r2SCAN+rVV10 gives WOCl4 adsorbed on the bare (111) facet of Ir (coverage 0.98 × 10¹⁴ cm⁻², molecular state) (remark: partly dissociated, with a bond stretched by over 18%; at best metastable, as a reacted form is lower in r2SCAN+rVV10) a deformation energy of the surface of 0.33 eV, a deformation energy of the adsorbate of 4.29 eV, an interaction energy of the deformed adsorbate and surface of -7.55 eV, a nonlocal dispersion term of the adsorption energy of -0.94 eV, a zero-point energy change on adsorption of 0.01 eV and a highest harmonic wavenumber of the adsorbate of 794 cm-1.
B3LYP-D4/C-PCM with no outer waters gives C3H8NO3⁺(aq) (singlet, protonated at alcohol O, amine N and carboxyl O; ligand, in any protonation state: L-serinate) a highest harmonic wavenumber of 3797 cm-1.
HSE gives F_Se in free-standing monolayer 1T-ZrSe2 (remark: depends on the cell's size; not checked against measurements) a formation energy when neutral (from F2 gas and solid Se) of -2.18 eV.
rev-vdW-DF2 predicts that NO adlayer on the Si-terminated NiSi2 (111) facet (A = 1.15 nm²) (remark: not checked against measurements; the surface itself rearranges; at best metastable in rev-vdW-DF2; lies above a mixture of thinner and denser layers in rev-vdW-DF2) has a mean adsorption energy per adsorbate (negative if bound) (9.5 per nm²) of -1.84 eV, a mean adsorption energy per adsorbate (negative if bound) (11.3 per nm²) of -1.81 eV and a mean adsorption energy per adsorbate (negative if bound) (12.2 per nm²) of -1.64 eV.